{"compound": "Cs2TlCu2Cl6", "space_group": "C2/m", "method": "r2SCAN+rVV10", "net magnetic moment [μB per atom]": 0.09}
{"compound": "MnNi4Pt7", "space_group": "#2", "method": "DFT-r2SCAN", "net magnetic moment [μB per atom]": 0.83}
{"compound": "VRu", "space_group": "P2/m", "method": "DFT-r2SCAN", "net magnetic moment [μB per atom]": 0.00}
{"compound": "Eu2ScSbO6", "space_group": "#225", "method": "DFT-r2SCAN", "net magnetic moment [μB per atom]": 1.40}
{"compound": "KCuCo3O8", "space_group": "#12", "method": "r2SCAN+U", "net magnetic moment [μB per atom]": 0.08}
{"compound": "Mn2ZrWO8", "space_group": "#65", "method": "r2SCAN+U", "net magnetic moment [μB per atom]": 0.00}
{"compound": "Cs3Be2F8", "space_group": "#166", "method": "DFT-r2SCAN", "net magnetic moment [μB per atom]": 0.08}
{"compound": "AgMgUS4", "space_group": "#74", "method": "DFT-r2SCAN", "net magnetic moment [μB per atom]": 0.00}